Task: estimate the DFT (r2SCAN) result for cadmium magnesium zinc sulfide (Cd2Mg3ZnS6) [Pm, No. 6] (remark: doubtful: it includes the strain energy of another functional's geometry).
Answer: E_mix (ref. CdZn2S3 and CdMg2S3, both R3m) 4.468 meV/atom